First-principles data

compound; space group; system; theory; remark; result; measured
Nb2CSe2; R-3m, no. 166; -; MGGAC; -; electronic DOS in a window of about ±0.2 eV centered on the Fermi energy 0.209 states/eV per atom; -
(001) θ-CuGa2 surface; -; 11.5 Å slab; r²SCAN+D3(BJ); -; electronic DOS in a window of about ±0.2 eV centered on the Fermi energy 0.387 states/eV per atom; -
(11-20) TiCrC surface; R3m, no. 160; 7.4 Å slab; WC; -; electronic DOS in a window of about ±0.2 eV centered on the Fermi energy 0.773 states/eV per atom; -
(10-10) RhCo surface; P-3m1, no. 164; 4.5 Å slab; SOGGA; -; "electronic DOS in a window of about ±0.2 eV centered on the Fermi energy 1.441 states/eV per atom; near-EF spin polarization -24.92 %; maximum local spin moment 1.882 μB"; -
NbWS3Se; Pm, no. 6; -; HISS; -; electronic DOS in a window of about ±0.2 eV centered on the Fermi energy 0.287 states/eV per atom; -
Mg5Rh6Bi; -; (010) film, about 13 Å thick ({110} on the underlying cubic axes), with Li for the outermost Mg; HSE06; -; electronic DOS in a window of about ±0.2 eV centered on the Fermi energy 0.424 states/eV per atom; -
UAsTe; P4/nmm, no. 129; -; LDA; -; "electronic DOS in a window of about ±0.2 eV centered on the Fermi energy 2.716 states/eV per atom; near-EF spin polarization 85.76 %; maximum local spin moment 1.926 μB"; UAsTe (I4/mmm): ordered moment = 1.29 μB (for U, neutron diffraction)
CuFeSb; -; film with its surfaces parallel to the (11-20) planes, thickness ≈ 8 Å, Ag substituted for the outermost Cu; HSE06; -; "electronic DOS in a window of about ±0.2 eV centered on the Fermi energy 0.256 states/eV per atom; near-EF spin polarization 25.70 %; maximum local spin moment 3.138 μB"; -
Ni3Te2Se4; C2/m, no. 12; -; PBEsol; -; electronic DOS in a window of about ±0.2 eV centered on the Fermi energy 0.545 states/eV per atom; -
WPt2; Cmcm; -; HSE06; -; electronic DOS in a window of about ±0.2 eV centered on the Fermi energy 0.314 states/eV per atom; -
Ru2AgCu3; Amm2; (110) surface, 4.4 Å film; PBEsol; -; electronic DOS in a window of about ±0.2 eV centered on the Fermi energy 0.780 states/eV per atom; -
(10-10) Nb6CN2 surface; P-31m, no. 162; 9.2 Å slab; r²SCAN+SOC; -; electronic DOS in a window of about ±0.2 eV centered on the Fermi energy 0.634 states/eV per atom; -
(101) MnCo5Ga4 surface; P4/mmm, no. 123; 11.1 Å slab; PBEsol; -; "electronic DOS in a window of about ±0.2 eV centered on the Fermi energy 0.632 states/eV per atom; near-EF spin polarization 8.33 %; maximum local spin moment 3.254 μB"; -
(110) V2MoAu surface; P4/mmm, no. 123; 4.4 Å slab; vdW-DF3-opt1; -; electronic DOS in a window of about ±0.2 eV centered on the Fermi energy 1.288 states/eV per atom; -
(110) Ti2NbRh3 surface; P4/mmm, no. 123; 4.1 Å slab; optB88-vdW; -; electronic DOS in a window of about ±0.2 eV centered on the Fermi energy 1.205 states/eV per atom; -
PtAu4Ag4; I4/mmm, no. 139; -; HSEsol; -; electronic DOS in a window of about ±0.2 eV centered on the Fermi energy 0.223 states/eV per atom; -
(100) BaAuZnGa2 surface; I-4m2, no. 119; 6.9 Å slab; PBEsol+D3(BJ); -; electronic DOS in a window of about ±0.2 eV centered on the Fermi energy 0.625 states/eV per atom; -
CoPt2Cu; I4/mmm, no. 139; -; vdW-DF-C09; -; "electronic DOS in a window of about ±0.2 eV centered on the Fermi energy 1.237 states/eV per atom; average Fermi velocity 2.717 10⁵ m/s; near-EF spin polarization -65.36 %; maximum local spin moment 1.904 μB"; -
ZrPtPd2; Cmcm; (001) surface, 4.6 Å film; r2SCAN; -; electronic DOS in a window of about ±0.2 eV centered on the Fermi energy 0.610 states/eV per atom; -
Ba2GaSe; Cmcm, no. 63; -; vdW-DF-cx; -; electronic DOS in a window of about ±0.2 eV centered on the Fermi energy 0.641 states/eV per atom; -
Au3In4Sn2; I-4m2; -; PBEsol+D3(BJ); doubtful; electronic DOS in a window of about ±0.2 eV centered on the Fermi energy 0.326 states/eV per atom; -
(101) Au8Al surface; I4/mmm, no. 139; 3.6 Å slab; PBEsol; doubtful; electronic DOS in a window of about ±0.2 eV centered on the Fermi energy 0.458 states/eV per atom; -
(010) CrMoAs2 surface; Pmc21, no. 26; 18.7 Å slab; HSEsol; -; electronic DOS in a window of about ±0.2 eV centered on the Fermi energy 0.413 states/eV per atom; -
MgY2Cu2; P4/mbm, no. 127; -; LDA; doubtful; electronic DOS in a window of about ±0.2 eV centered on the Fermi energy 0.967 states/eV per atom; -
WCo5Al4; P4/mmm; (101) surface, 10.9 Å film; SG4; -; electronic DOS in a window of about ±0.2 eV centered on the Fermi energy 0.751 states/eV per atom; -
(110) MnRhNiGa surface; F-43m, no. 216; 8.3 Å slab; r2SCAN; -; "electronic DOS in a window of about ±0.2 eV centered on the Fermi energy 0.537 states/eV per atom; near-EF spin polarization -2.36 %; maximum local spin moment 4.165 μB"; -
Ti4Nb3Pt2; -; film with its surfaces parallel to the (10-10) planes, approximately 8 Å thick, indexed in the unit cell of the ordered structure; MS1; -; electronic DOS in a window of about ±0.2 eV centered on the Fermi energy 0.860 states/eV per atom; -
Ni5GeS2; I4/mmm, no. 139; 2D sheet, 1L; HISS; -; electronic DOS in a window of about ±0.2 eV centered on the Fermi energy 0.344 states/eV per atom; -
(100) Pt4Si surface; P4/nmm, no. 129; 7.9 Å slab; LDA; doubtful; electronic DOS in a window of about ±0.2 eV centered on the Fermi energy 0.757 states/eV per atom; -
Ni4Au2Si7; -; film with its surfaces parallel to the (001) planes, with a thickness of about 8 Å; TM; -; electronic DOS in a window of about ±0.2 eV centered on the Fermi energy 0.465 states/eV per atom; -
(0001) CoPt2Al4 surface; R-3m, no. 166; 20.3 Å slab; HSEsol+SOC; doubtful: the average over energy may be far from the value at the Fermi level itself, and can even change the other way; electronic DOS in a window of about ±0.2 eV centered on the Fermi energy 0.133 states/eV per atom; -
(110) SrAu2Ge2 surface; P4/nmm, no. 129; 4.4 Å slab; HSE06; doubtful; electronic DOS in a window of about ±0.2 eV centered on the Fermi energy 0.379 states/eV per atom; -